Computed values

rev-vdW-DF2 gives Sb2 Se5 (C2/m) a bulk modulus of 15 GPa.

HSE06 gives the (100) surface of IrBiS (iridium bismuth sulfide) (Pca2_1) (9.2 Å thick film) an ionization potential of 4.80 eV.

HSE06 predicts that a neutral vacant strontium site in Sr-Ir-Pt-Al compound Sr2IrPt3Al4 (P-4m2) (30-atom cell, chemical potentials of the pure elements) (remark: doubtful: it includes the strain energy of another functional's geometry) has a defect formation energy of 3.19 eV.

PBEsol gives a nickel-for-zinc substitution in Cu2 Ge1 Te4 Zn1 (I-4) (1 of 4 replaced) (remark: doubtful: the moment doesn't fit the electron count, so bands are partly filled on this k-mesh) a net spin moment of the cell of 0.592 μB and a largest spin moment on one atom of 0.191 μB.

r2SCAN predicts that the (110) surface of I1 K2 O6 Y1 (Fm-3m) (5.8 Å thick film) has a calculated band gap of 2.82 eV.

vdW-DF gives a neutral Co vacancy in Sr2RhCoSi2 (P-4m2) (24-atom cell, from the pure elements) (remark: doubtful: it includes the strain energy of another functional's geometry) a defect formation energy of 1.88 eV.

r2SCAN gives Br4 Cl2 K2 Nb1 (C2/m) a lattice constant a of 12.27 Å, a lattice constant b of 7.435 Å, a lattice constant c of 7.545 Å, a density of 3.425 g/cm³, a mean distance to the nearest neighbour of 2.666 Å and a β of the conventional cell of 127.7 °.

HSE06 predicts that V5W3Pd4 (I4mm) has a calculated band gap of 0.00 eV.

r2SCAN predicts that Hf2CoSb (hafnium cobalt antimonide) (P2_1/m) has a lattice constant a of 5.609 Å, a lattice constant b of 3.733 Å, a lattice constant c of 7.688 Å, a density of 11.60 g/cm³, a mean distance to the nearest neighbour of 2.594 Å and a mean distance from Sb to its 9 nearest neighbours of 2.893 Å.

HSE06 gives As substituting for N (next to 3 Mo and 3 V) in V3Mo5N8 (P-3m1) (1 in 16) a substitution energy of 3.54 eV.

HSE06 gives neutral scandium on the bismuth site in Sc-Ga-Bi compound Sc10Ga3Bi3 (P-62m) (supercell of 32 atoms) a density of states within about 0.4 eV of the Fermi level of 0.572 states/eV per atom.

r2SCAN predicts that VCrB2 (vanadium chromium boride) (Amm2) has a lattice constant a of 2.927 Å, a lattice constant b of 2.970 Å and a lattice constant c of 7.891 Å.